DFT (PBEsol) predicts that In3Ga2AlP6 [P3m1] (+2.4% biaxial strain in the (0001) plane) has a V/N of 23.6 Å^3/atom.